clean NiSi(010) surface (indexed in Pnma with b as the shortest axis), surface Ni atom (bonded to 4 Si, and to Cl and W of the adsorbate; 0.4 Å above the adsorbate-free surface's top heavy atom) beside reacted WCl6 (split into Cl4W (on Ni and Si) and 2 × Cl (on Si)), coverage 0.89 per nm² by RPBE ΔSCF on r2SCAN+rVV10 geometries (remark: its lab check passed, but had no case like this; the thin slab distorts; the surface is metastable, as it has a lower form; other products may be lower) => XPS chemical shift of Ni 2p3/2 from the substrate component -0.70 eV